DFT results

amorphous InGaZnO4 (cooled at 3 K/ps), O atom (bonded to 3 In; 3.74 Å from the defect) at interstitial H (charge -1; as a hydroxyl; nearest metals Zn at 2.3 Å, Ga at 2.3 Å, In at 2.5 Å, Ga at 2.8 Å and In at 2.8 Å) by HSE06 on r²SCAN geometries (remark: such values missed their lab check; a learned potential made the glass; it may ionize in a larger cell; metals trap two of the electrons, and in HSE06 such forms are almost never as stable as charge +1) => quadrupole coupling C_Q of ¹⁷O 4.59 MHz